Computed values

zinc-blende GaAs [F-43m], Mo substituting for Ga, 1 in 16 by MS1 => total spin magnetic moment of the cell 1 μB, largest local magnetic moment (spin contribution) 0.776 μB
CaIr2RhAl4 [R-3m, rhombohedral] by HSE06 (remark: doubtful: it includes the strain energy of another functional's geometry) => ΔEf -0.96 eV/atom
MoCo3Al2 [P4/mmm, tetragonal] by r²SCAN => density of states N(E) averaged over approximately EF ± 0.2 eV 0.433 states/eV per atom
YAgSe2 (001) [P-421m, tetragonal], 8.6 Å thin film by HSEsol => conduction band minimum below the vacuum level 3.39 eV